Simulation summary

When ordered Zr0.5Ti0.5Si(100) surface (#31) (film thickness 3.7 Å) is calculated with DFT (r2SCAN), the DOS within ~0.2 eV of EF is 0.615 states/eV per atom.